Simulation summary

NbW3S6Se2 (P-6m2), Se_S^{0} (site 1 of 3), 36-atom cell | rVV10 | DOS within ~0.4 eV of EF: 0.238 states/eV per atom
Zr4CN3 (P-1), C_N^{0} (site 3 of 3), 32-atom cell | r2SCAN+D3(BJ)-ATM | DOS within ~0.4 eV of EF: 0.268 states/eV per atom
ordered NbWS2.5Se1.5 (Cm), V_Se^{0} (site 3 of 3), 24-atom cell | rVV10 | DOS within ~0.4 eV of EF: 0.487 states/eV per atom
AuInSn (P63mc), neutral Sn vacancy, 24-atom cell | HISS | DOS within ~0.4 eV of EF: 0.358 states/eV per atom
Si5C7 (Pmm2) | HSE06 | DOS within ~0.4 eV of EF: 0.098 states/eV per atom
TaW3S4Se4 (Pm), Nb_W (site 3 of 3), 1 in 6 | r2SCAN+D3(BJ) | DOS within ~0.4 eV of EF: 0.385 states/eV per atom
ordered Sc3AsSe0.5S0.5 (Pm) | SG4 | DOS within ~0.4 eV of EF: 0.720 states/eV per atom | ΔE_mix vs. P21/m Sc3AsSe and P21/m Sc3AsS: 4.693 meV/atom
W4C3Si (P63/mmc), In_Si, 16.7% In | MS-B86bl | DOS within ~0.4 eV of EF: 0.493 states/eV per atom